Calculated properties

compound; space group; case; theory; remark; result
Sc5As4Se; Immm; -; r²SCAN+SOC; doubtful: it includes the strain energy of another functional's geometry; formation energy from the elements -1.71 eV atom⁻¹
Cs2Li2HfSe4; C222, No. 21; neutral Hf interstitial (Hf_i), 36-atom supercell, referenced to the pure elements; PBEsol; -; energy of formation 1.88 eV
TiTaCN; R3m, No. 160; -; r2SCAN; -; "a 3.085 Å; unit-cell edge length c 15.21 Å"
Y2ScRh3; P4/mmm, No. 123; Mg at the Sc position (Mg_Sc), site fraction 1/4; PBEsol; -; substitution energy E_sub 0.87 eV